DFT results

Formula & Symmetry & Case & experiment & Functional & Result \\
\hline
(010)-oriented HfScY₂La₃BaO₁₂ surface & P1, #1 & - & - & DFT (r2SCAN) & specific surface energy 1.25 J/m2 \\
N₃O₁₆Zr₄P₂HF₁₀ & P1, #1 & start: HSE06 & - & G0W0@HSE06 & lowest direct HSE06+G0W0 bandgap 7.61 eV; Eg^dir − Eg (HSE06+G0W0) 0.00 eV \\
LiCd2AlTe4 & I-4 & - & - & hybrid DFT (HSE06) & calculated energy band gap 2.31 eV \\
PdSrF₆ & R3̄, #148 & - & - & DFT (r2SCAN) & ρ_calc 5.05 g cm⁻³; decomposition energy (negative if stable) -137 meV per atom; cohesive energy per atom 3.97 eV atom⁻¹ \\
In₄FeSi₅ & P3m1, #156 & - & - & DFT (r2SCAN) & DOS at EF 0.25 per eV per atom \\
BeSr₂Ba₂O₅ & P2₁2₁2₁, #19 & - & - & DFT (r2SCAN) & net magnetization 0.00 Bohr magnetons per atom \\
ZrMg₃O₅ & Pc, #7 & - & - & r²SCAN+rVV10 & volume per atom 10.4 Å^3/atom \\
SrZnSn5 & R3m & - & - & DFT (r2SCAN) & volume per atom 31.7 Å^3/atom \\
MoS₃ & P3̄m1, #164 & - & MoS3 (phase not stated): formation enthalpy -61.2 kcal/mol (298 K) & r²SCAN+rVV10 & ΔEf -0.48 eV atom⁻¹ \\
MgSiO₃ & Pbcn, #60 & - & bulk modulus 112 GPa (protoenstatite, 298 K, adiabatic) & DFT (r2SCAN) & bulk elastic modulus 116 GPa \\
(210)-oriented Na₂KP surface & Fm3̄m, #225 & - & - & DFT (r2SCAN) & specific surface energy 0.47 J/m2 \\
Al5As4P & C2 & - & - & r²SCAN+rVV10 & calculated Eg (direct) 1.75 eV \\
Co₂GeTe₅ & Pbam, #55 & - & - & r²SCAN+rVV10 & ΔEf -0.15 eV atom⁻¹ \\
Ti₁₃Sc₁₀N₂₇ & C2/m, #12 & - & - & DFT (r2SCAN) & bulk elastic modulus 205 GPa \\
Zn₂Fe₅V₃ & R3̄m, #166 & - & - & DFT (r2SCAN) & highest magnetic moment on any atom 2.71 μB; magnetisation μ0M 0.73 T; spin polarization ratio at the Fermi energy (absolute value) 28 % \\
Bi₂O₃ & R3, #146 & - & Bi2O3 (P21/c): cohesive energy 3.61 eV per atom (heats of formation); Bi2O3 (α (bismite), P21/c): density 9.371 g/cm³ (X-ray) & DFT (r2SCAN) & ρ_calc 7.76 g cm⁻³; decomposition energy (negative if stable) 135 meV per atom; cohesive energy per atom 3.77 eV atom⁻¹ \\
(211)-oriented PdNi₈ surface & I4/mmm, #139 & - & - & DFT (r2SCAN) & specific surface energy 2.25 J/m2 \\
MnMo₂W₂ & Cmme, #67 & - & - & DFT (r2SCAN) & ρ_calc 13.14 g cm⁻³; decomposition energy (negative if stable) 34 meV per atom; cohesive energy per atom 6.06 eV atom⁻¹; DOS at EF 0.55 per eV per atom \\
Al₃YO₆ & C2/c, #15 & - & - & DFT (r2SCAN) & net magnetization 0.00 Bohr magnetons per atom \\
Ga₂Zn₂MgP₄ & R3m, #160 & no spin & - & r²SCAN+rVV10 & volume per atom 19.4 Å^3/atom \\
TaMnTe₂ & P3m1, #156 & j: 0.72, double counting: fixed, bands: r2scan, kelvin: 600 & - & r²SCAN+DMFT at 600 K with J = 0.72 eV and a fixed double counting & magnetic-ion share of the DMFT DOS at the gap edge where that share is smaller (0 if gapless or if a wide band sets the gap) 0.00 % \\
RuZr₂O₆ & Pca2₁, #29 & - & - & DFT (r2SCAN) & calculated Eg (direct) 0.16 eV \\
Nb₄Ba₄O₁₁ & P4/mmm, #123 & - & - & r²SCAN+DMFT at 600 K & magnetic-ion share of the DMFT DOS at the gap edge where that share is smaller (0 if gapless or if a wide band sets the gap) 0.00 % \\
CoSiTe4 & P21 & - & - & r²SCAN+rVV10 & ΔEf -0.10 eV atom⁻¹ \\